First-principles data

(100)-oriented Fe2ZnAl surface in #119, t_film = 7.2 Å; DFT-PBEsol; electronic DOS in a window of about ±0.2 eV centered on the Fermi energy 0.737 states/eV per atom; spin polarization near the Fermi level -43.48 %; largest atomic spin magnetic moment 2.501 Bohr magnetons
(010)-oriented TiMo surface in #59, t_film = 7.9 Å; DFT-PBEsol; electronic DOS in a window of about ±0.2 eV centered on the Fermi energy 1.154 states/eV per atom
Co3PdNi3 in #107; MACE-MPA-0 (machine-learned potential); C44 130.2 GPa; Hill-averaged Poisson ratio 0.291; v_L (polycrystal) 5.987 km s⁻¹; isotropic aggregate V_S 3.252 km s⁻¹; Debye temperature from elastic wave velocities 475.8 K
(010)-oriented InAlTe3 surface in #14, t_film = 12.2 Å; DFT-HSE06; valence band maximum below the vacuum level 6.0 eV
(110)-oriented FePd2Cu surface in #123, t_film = 5.8 Å; DFT-r2SCAN (remark: doubtful); spin polarization near the Fermi level -61.79 %
Pu2Pd2In in #127; SOGGA (remark: not the ground state; doubtful: it includes the strain energy of another functional's geometry); ΔE_f -0.5 eV per atom
EuCd2Sb2 in #164; MS-B86bl; electronic DOS in a window of about ±0.2 eV centered on the Fermi energy 0.473 states/eV per atom; spin polarization near the Fermi level 93.34 %; largest atomic spin magnetic moment 6.634 Bohr magnetons
(100)-oriented Mo3IrPt2 surface in #10, t_film = 9.7 Å; v2-sregTM; electron work function 5.1 eV
Mg2La3Ag in P4/mmm, Au substituting for Ag, 1 in 4; HSEsol; electronic DOS in a window of about ±0.4 eV centered on the Fermi energy 0.801 states/eV per atom
HfCuGe2 in P4/nmm, (100) surface, 5.6 Å film; DFT-PBEsol; electron work function 4.4 eV
Ni2Cu4Sn7Sb in #6; SOGGA11; electronic DOS in a window of about ±0.4 eV centered on the Fermi energy 0.403 states/eV per atom
Pd3Cu in #194; DFT (LDA); electronic DOS in a window of about ±0.2 eV centered on the Fermi energy 1.169 states/eV per atom
MoIr2Al in P4/mmm, (110) surface, 8.0 Å film; DFT (LDA); electronic DOS in a window of about ±0.2 eV centered on the Fermi energy 0.785 states/eV per atom
CaSn2S5 in #2; r2SCAN+SOC (remark: doubtful: it includes the strain energy of another functional's geometry); ΔE_f -0.9 eV per atom
La2Sc2N2O3 in #8; DFT-r2SCAN (remark: doubtful); directionally averaged hole effective mass (harmonic mean) 1.744 m₀
Ca2Mg3Ga in #166, neutral vacancy on the Mg sublattice (VMg), 24 atoms per supercell, pure elements as reference; TM (remark: doubtful: it includes the strain energy of another functional's geometry); formation energy E_f 1.1 eV